InGaAl₈As₄P₆ (space group Pm, No. 6), -1.5% (001) biaxial strain; PBEsol; calculated Eg^dir: 1.135 eV
C₆H₁₄N₂Te₁₀ (space group P1̄, No. 2); rVV10; E_form: 0.26 eV atom⁻¹
RuBi₂ intermetallic (space group C2/m, No. 12); PET-OMat-S (machine-learned potential); volume per atom: 25.6 Å^3/atom
RbAlSe₂O₈ (space group P3̄m1, No. 164), at 8 GPa; B1WC; calculated Eg: 5.12 eV
Ti6Y2N (space group P-3m1); HSE06 (remark: doubtful: the average over energy may be far from the value at the Fermi level itself, and can even change the other way); density of states N(E) averaged over approximately EF ± 0.2 eV: 0.632 states/eV per atom
CoCrS₂Br₂, two-dimensional (2D) nanosheet, +2% uniaxial strain along the shortest lattice vector, other dimensions fixed; LDA; net magnetic moment μ: 0.50 Bohr magnetons per atom
indium aluminum arsenide (InAlAs₂) (space group P3m1, No. 156); PET-OMat-S (machine-learned potential); volume per atom: 26.5 Å^3/atom
LiNbRhIn (space group F-43m); MACE-MPA-0 (machine-learned potential) (remark: without LO-TO splitting); top zone-centre optical mode: 376 cm^-1
MgLiCuSnSTe₃ (space group P1, No. 1); HSE06; calculated Eg^dir: 1.445 eV; median of the optical transition energies: 5.290 eV
OsNi₆Cu intermetallic (space group P4/mmm, No. 123); HSE06; density of states N(E) averaged over approximately EF ± 0.2 eV: 0.593 states/eV per atom
C₁₈H₁₈Cl₂N₂O₂ (space group P1̄, No. 2); B3PW91; calculated Eg: 4.33 eV
Hf2Pt2SSe7 (space group P3m1); rev-vdW-DF2; density of states N(E) averaged over approximately EF ± 0.4 eV: 0.175 states/eV per atom
CdMoIr₂ intermetallic (space group P4/mmm, No. 123); PET-MAD-S 1.6 (machine-learned potential); C44: 116.7 GPa; Poisson's ratio (Voigt–Reuss–Hill average): 0.288; isotropic aggregate VP: 4.557 km/s; transverse acoustic velocity vT in polycrystalline form: 2.485 km/s; Debye temperature from elastic wave velocities: 330.0 K
C20H16 (space group P-1); HISS; calculated Eg: 4.08 eV
Mn4Co3Pt (space group P4/mmm), on the lattice of Mn4Co3Ni; HSE06; calculated Eg: 0.00 eV
NiAgCuAl (space group Pmmm), +3% biaxial strain in the (001) plane; WC; density of states N(E) averaged over approximately EF ± 0.2 eV: 0.436 states/eV per atom; average electron speed at the Fermi level: 5.743 10⁵ m/s
barium bismuth iodide (Ba₄BiI₅) (space group Immm, No. 71); HSE06; calculated Eg^dir: 1.877 eV
Co3NiAl6 (space group Amm2), on the lattice of Ru3NiAl6; HISS; density of states N(E) averaged over approximately EF ± 0.2 eV: 0.146 states/eV per atom; spin polarization near EF: 18.65 %; maximum atom-resolved spin moment: 1.604 Bohr magnetons
VS₂H (space group R3m, No. 160); HSE06+D3; volume per atom: 13.1 Å^3/atom
GaAlPSb (space group P2/m, No. 10); LAK (remark: doubtful: it includes the strain energy of another functional's geometry); E_form: -0.13 eV atom⁻¹
strontium nickel oxide (SrNi₃O₄) (space group Cmmm, No. 65); WC; density of states N(E) averaged over approximately EF ± 0.2 eV: 0.636 states/eV per atom; spin polarization near EF: -73.93 %; maximum atom-resolved spin moment: 0.951 Bohr magnetons
lithium manganese tin selenide (Li₂MnSnSe₄) (space group I4̄, No. 82), +3% biaxial (110) strain at constant perpendicular cell length; HSE06; net magnetic moment μ: 0.00 Bohr magnetons per atom
KO (space group Cmce), -0.75% uniaxial strain along [100]; HSE06; maximum first-shell O–neighbour separation r_max: 1.492 angstrom; mean ε_trans: 0.207 %
Pb₅SnS₃Te₃ (space group P3m1, No. 156), +2.4% uniaxial deformation along [0001], cell otherwise fixed; HSE06; calculated Eg^dir: 1.025 eV; strain energy per atom: 2.871 meV atom⁻¹; axial stress under uniaxial loading (tensile positive): 1.053 GPa